Computed values

DFT (PBEsol) run on Ca2O2Cl3 (C2/m) finished: bulk modulus = 18 GPa
DFT (PBEsol) run on Ta3NbMo2C6 (P3m1) finished: bulk modulus = 344 GPa